manganese distannide in I4/mcm, no. 140, (101)-oriented surface by r2SCAN meta-GGA → work function φ 4.16 eV
Nb6C5 in Pmmm, no. 47, (310)-oriented surface by r2SCAN meta-GGA → work function φ 3.75 eV
TbNi2P2 in I4/mmm, no. 139, (103)-oriented surface, spin polarisation off by r2SCAN meta-GGA → work function φ 3.94 eV
Hf2CuGe4 in Cmcm, (111) surface by r2SCAN meta-GGA → work function φ 4.31 eV
HfBe2 in P6/mmm, no. 191, (11-22)-oriented surface by r2SCAN+rVV10 → work function φ 4.02 eV
HfMoAl in Cmcm, no. 63, (112)-oriented surface by r2SCAN meta-GGA → work function φ 3.67 eV
BaMg11 in I41/amd, no. 141, (100)-oriented surface by r2SCAN meta-GGA → work function φ 3.18 eV
Ti4GeSi7 in P-1, (20-1) surface by r2SCAN meta-GGA → work function φ 4.48 eV